DFT results

bare RuAl (110) substrate, Cl atom (in Cl4Ta; bonded to Ta, and to 2 Ru of the surface) of reacted TaCl5 (split into Cl4Ta (on Al and Ru) and Cl (on Al and Ru)), surface concentration Γ = 1.00 nm⁻²; RPBE ΔSCF on r2SCAN+rVV10 geometries (remark: not checked against measurements; other products may be lower); core-level Cl 2p3/2 binding-energy shift (relative to Cl bonded to Ta in gaseous TaCl5, the mean over its unlike such atoms, after adding the adsorbate-free surface's work function) -2.50 eV
bare (110)-oriented tungsten surface, Cl atom (in Cl2Ti; bonded to Ti, and to W of the surface; one of 2 alike) of reacted TiCl4 (split into Cl2Ti (on W) and 2 × Cl (on W)), surface concentration Γ = 0.88 nm⁻²; RPBE ΔSCF on r2SCAN+rVV10 geometries (remark: not checked against measurements; other products may be lower); core-level Cl 2p3/2 binding-energy shift (relative to Cl bonded to Ti in gaseous TiCl4, after adding the adsorbate-free surface's work function) -2.22 eV
bare alpha-Al₂O₃ (0001), Cl atom (bonded to Si; one of 4 alike) of intact adsorbed Si2Cl6, surface concentration Γ = 0.73 nm⁻²; r2SCAN ΔSCF on r2SCAN+rVV10 geometries (remark: not checked against measurements; at best metastable, as a reacted form is lower); core-level Cl 2p3/2 binding-energy shift (relative to Cl bonded to Si in gaseous Si2Cl6) -0.21 eV; initial-state part of the Cl 2p3/2 shift (relative to Cl bonded to Si in gaseous Si2Cl6) 0.68 eV; final-state (screening) part of the Cl 2p3/2 shift (relative to Cl bonded to Si in gaseous Si2Cl6) -0.89 eV
bare Cu(111), Cl atom (bonded to Mo, and to Cu of the surface; one of 2 alike) of intact adsorbed MoOCl4, coverage 1.14 per nm²; r2SCAN ΔSCF on r2SCAN+rVV10 geometries (remark: not checked against measurements; at best metastable, as a reacted form is lower); core-level Cl 2p3/2 binding-energy shift (relative to Cl bonded to Mo in gaseous MoOCl4, after adding the adsorbate-free surface's work function) -2.44 eV; initial-state part of the Cl 2p3/2 shift (relative to Cl bonded to Mo in gaseous MoOCl4, after adding the adsorbate-free surface's work function) -0.21 eV; final-state (screening) part of the Cl 2p3/2 shift (relative to Cl bonded to Mo in gaseous MoOCl4, after adding the adsorbate-free surface's work function) -2.23 eV
(101) surface of α-cristobalite SiO₂ with a single-silanol density of 4.9 nm⁻², Cl atom (in Cl2OV; bonded to V; one of 2 alike) of the adsorbed product of the step O-H* + VOCl3 → O-VOCl2* + HCl, surface concentration Γ = 0.61 nm⁻²; PBEsol ΔSCF on r2SCAN+rVV10 geometries (remark: not checked against measurements; the product may have lower forms); core-level Cl 2p3/2 binding-energy shift (relative to Cl bonded to V in gaseous VOCl3) -0.72 eV
(2×2) phase of fcc-site O on Ir(111) at 1/4 ML coverage, Cl atom (bonded to 3 Ir of the surface) of reacted ClF3 (split into Cl (on Ir) and 3 × F (on Ir)), surface concentration Γ = 0.98 nm⁻²; RPBE ΔSCF on r2SCAN+rVV10 geometries (remark: not checked against measurements; other products may be lower); core-level Cl 2p3/2 binding-energy shift (relative to Cl bonded to 3 F in gaseous ClF3, after adding the adsorbate-free surface's work function) -8.89 eV
bare Cu2O(111), Cl atom (in Cl3Hf; bonded to Hf, and to Cu of the surface; one of 2 alike) of the adsorbed product of the step HfCl4 → HfCl3* + Cl*, coverage 0.81 per nm²; HSE06 ΔSCF on r2SCAN+rVV10 geometries (remark: not checked against measurements; another termination may be more stable; the surface is metastable, as it has a lower form; the product may have lower forms; less sure, as electrons probably drifted into a level that the hole pulls down); core-level Cl 2p3/2 binding-energy shift (relative to Cl bonded to Hf in gaseous HfCl4) -1.96 eV
bare Si(100) slab with p(2×2) dimer buckling, Cl atom (bonded to Si of the surface; one of 3 alike) of reacted PCl3 (split into P (on Si) and 3 × Cl (on Si)), surface concentration Γ = 0.85 nm⁻²; r2SCAN ΔSCF on r2SCAN+rVV10 geometries (remark: not checked against measurements; other products may be lower); core-level Cl 2p3/2 binding-energy shift (relative to Cl bonded to P in gaseous PCl3) -2.36 eV; initial-state part of the Cl 2p3/2 shift (relative to Cl bonded to P in gaseous PCl3) -0.59 eV; final-state (screening) part of the Cl 2p3/2 shift (relative to Cl bonded to P in gaseous PCl3) -1.77 eV
OH-terminated 4H-SiC(0001) (one OH per surface Si atom), Cl atom (bonded to Al; accepting an H bond from O) of intact adsorbed AlMe2Cl, surface concentration Γ = 1.02 nm⁻²; HSE06 ΔSCF on r2SCAN+rVV10 geometries (remark: not checked against measurements; an idealized termination); core-level Cl 2p3/2 binding-energy shift (relative to Cl bonded to Al in gaseous AlMe2Cl) -2.13 eV
hydroxylated monoclinic ZrO2(-111), with 4.5 bridging OH per nm², Cl atom (in Cl3Hf; bonded to Hf, and to Zr of the surface) of the adsorbed product of the step O-H* + HfCl4 → O-HfCl3* + HCl, coverage 0.75 per nm²; PBEsol ΔSCF on r2SCAN+rVV10 geometries (remark: not checked against measurements; the product may have lower forms); core-level Cl 2p3/2 binding-energy shift (relative to Cl bonded to Hf in gaseous HfCl4) -3.13 eV
bare NiSi(010), in the setting Pnma, whose b is the shortest axis, Cl atom (bonded to Sn, and to Ni of the surface) of intact adsorbed SnCl4, coverage 0.89 per nm²; RPBE ΔSCF on r2SCAN+rVV10 geometries (remark: not checked against measurements; the thin slab distorts; the surface is metastable, as it has a lower form; partly dissociated, with a bond stretched by over 18%; at best metastable, as a reacted form is lower); core-level Cl 2p3/2 binding-energy shift (relative to Cl bonded to Sn in gaseous SnCl4, after adding the adsorbate-free surface's work function) -3.07 eV
bare (111)-oriented rhodium surface, Cl atom (bonded to Ta, and to 2 Rh of the surface; one of 2 alike) of intact adsorbed TaCl5, surface concentration Γ = 1.01 nm⁻²; RPBE ΔSCF on r2SCAN+rVV10 geometries (remark: not checked against measurements); core-level Cl 2p3/2 binding-energy shift (relative to Cl bonded to Ta in gaseous TaCl5, 2.32 Å from its heavy neighbour, after adding the adsorbate-free surface's work function) -1.72 eV